DFT results

Ca4Se3 in R-3m by PBEsol => density of states within about 0.2 eV of the Fermi energy 0.226 states/eV per atom, shear modulus (VRH average) 23.54 GPa, Hill-averaged Young's modulus 59.08 GPa, C11 73.38 GPa, C12 24.62 GPa, C13 22.66 GPa